Simulation summary

tetragonal FeRh2In (P4/mmm), -3% strain applied along the [100] axis
functional: DFT (PBEsol)
DOS within ~0.2 eV of EF: 0.788 states/eV per atom
Fermi-surface average of vF: 2.484 10⁵ m/s
spin polarization near EF: -67.97 %
maximum atom-resolved spin moment: 3.226 Bohr magnetons
strain energy Es: 1.202 meV per atom
σ (uniaxial, tension positive): -1.281 GPa